{"formula": "spinel ZnSc2S4", "case": "Zn(S), optimal growth conditions for forming the defect", "xc": "r2SCAN with HSE06 band edges", "formation energy with the Fermi level at midgap [eV]": 0.80}
{"formula": "Li5TlO4", "sg": "P42/nmc, No. 137", "case": "Dy(Tl)", "xc": "r2SCAN with HSE06 band edges", "ZPL position for electron capture by a center of charge +1 [eV]": 2.42, "lattice reorganization energy λ (e⁻ capture, initial q = +1) [eV]": 1.14, "average phonon energy for electron capture in charge state +1 [meV]": 50, "lower limit on the Huang–Rhys factor for electron capture by a center of charge +1": 22.7, "classical CC-diagram barrier to nonradiative electron trapping by a defect of charge +1 [eV]": 0.36, "vertical emission energy for radiative electron capture by the +1 state [eV]": 1.28}